[TPSS] Co2ZrSi2 (space group I4/mmm, No. 139), uniaxial strain ε = -2% along [100]: density of states within about 0.2 eV of the Fermi energy = 0.467 states/eV per atom
[PBEsol] Ti4GaC2Se (space group P-6m2): B_0 = 159 GPa